Computed values

With r²SCAN+rVV10, we obtain for the reaction SiH2Cl* + H* → SiH2* + HCl(g) (elimination from an adsorbed fragment; the group's Cl leaves with the other site's H, and its Si atom bonds to that site) at two neighbouring rebonded atoms at a step's foot (Si-SiH2Cl and Si-H) on otherwise H-covered Si(001)-(2×1) with SB steps (rebonded) (4.73 nm² cell) a d_Si-Si (new bond, final state) of 2.41 Å.